Simulation summary

crystal; space group; functional; remark; result
orthorhombic Bi2SeS2; Pnma; r2SCAN+rVV10; no self-trapped carrier was found; "self-trapping energy of the electron polaron 0.00 eV; energy gain from electron self-localization on a metal or metalloid atom 0.00 eV"
monoclinic AgSbSO2F6; P21/c; DFT-r2SCAN; -; "self-trapping energy of the electron polaron 1.10 eV; electron polaron level below the CBM 2.22 eV"
NaNbO3; Pna21; DFT-r2SCAN; no self-trapped carrier was found; self-trapping energy of the electron polaron 0.00 eV
triclinic NaAu(SeO3)2; P-1; r2SCAN+rVV10; -; "self-trapping energy of the electron polaron 0.69 eV; electron polaron level below the CBM 1.52 eV; E_CBM − E_level for an electron self-trapped on gold 1.52 eV"